DFT results

- AgZn2BO4 in I-42m, no. 121: r2SCAN bulk modulus B 165 GPa
- Co3NiAlGe3 in R3, no. 146: r2SCAN bulk modulus B 184 GPa